DFT results

According to PBEsol on HSE06 geometries, beryllium incorporated on the indium sublattice in bixbyite In2O3 (charge +1, spin 1, on the In site with 6 O at a mean 2.19 Å, about C1 symmetry, nucleus: In with 6 O at 2.14 to 2.32 Å, 2.14 Å from the atom with the most spin) (remark: a lower, rearranged state exists; the sign means little, as η is near 1) has a ¹¹⁵In nuclear quadrupole coupling constant of 69.6 MHz.